First-principles data

formula  space group  system  theory  mobility of electrons from a full-matrix-element calculation [cm² V⁻¹ s⁻¹]
GeSi7C8  P-4m2  carriers: electrons  full matrix elements in PBEsol, on HSE06's bands  2000